Computed values

Sr2Au3AlGe4 (P-4m2) was studied in r²SCAN, where its NN Au–Ge separation equals 2.55 angstrom, its NN Al–Ge separation equals 2.66 angstrom and its NN Sr–Au separation equals 3.32 angstrom. CrPd2Au6 (C2/m) was studied in r²SCAN, where its NN Cr–Au separation equals 2.80 angstrom, its NN Pd–Au separation equals 2.81 angstrom and its shortest Au–Au bond length equals 2.83 angstrom.